bare TiN(100) facet, reaction WF6 → WF5* + F* (dissociative adsorption), 1.16 nm² surface cell / transition-state theory on r2SCAN+rVV10 (remark: this method missed its lab check on barriers; its electronic state is in doubt; the path was followed in a higher electronic state) / log10(k/s⁻¹) from the adsorbed state at 100 °C: 5.8 / log10(k/s⁻¹) from the adsorbed state at 200 °C: 7.3 / log10(k/s⁻¹) from the adsorbed state at 300 °C: 8.3 / log10(k/s⁻¹) from the adsorbed state at 400 °C: 9.0
clean GaAs(110), reaction GaCl3(g) → GaCl2* + Cl* (dissociative adsorption; GaCl2 goes to the As atom and Cl to the Ga atom) at two bonded surface atoms (bare Ga and bare As), 1.35 nm² cell / transition-state theory on rev-vdW-DF2//r2SCAN+rVV10 (remark: r2SCAN+rVV10 missed its lab check on barriers) / log10(k/s⁻¹) from the adsorbed state at 400 °C: 7.4 / log10(k/s⁻¹) from the adsorbed state at 550 °C: 8.4 / log10(k/s⁻¹) from the adsorbed state at 700 °C: 9.1
H/Ge(001)-(2×1), reaction H* + H* → H2(g) (recombinative desorption) at facing atoms of two dimer rows (Ge-H and Ge-H), 2.56 nm² surface cell / transition-state theory on HSE06-D3(BJ)//r2SCAN+rVV10 (remark: r2SCAN+rVV10 missed its lab check on barriers) / log k (base 10, s⁻¹), 300 °C: -4.8 / log k (base 10, s⁻¹), 400 °C: -2.1 / log k (base 10, s⁻¹), 500 °C: 0.0
α-quartz SiO2(10-10) with 7.6 vicinal silanols per nm², etch step (*O)2SiF2 + HF(g) + HF(g) → (*O)SiF3 + *OH + HF(g) (HF breaking the Si-O back bond, with a second HF as the proton's relay; once the site has reacted with 1 HF), 1.31 nm² cell / transition-state theory on HSE06-D3(BJ)//r2SCAN+rVV10 (remark: r2SCAN+rVV10 missed its lab check on barriers; a higher saddle may lie on the way) / log10(k/s⁻¹) for barrier crossing from the adsorbed state at 25 °C: -20.4 / log10(k/s⁻¹) for barrier crossing from the adsorbed state at 250 °C: -7.1 / log10(k/s⁻¹) for barrier crossing from the adsorbed state at 600 °C: 0.0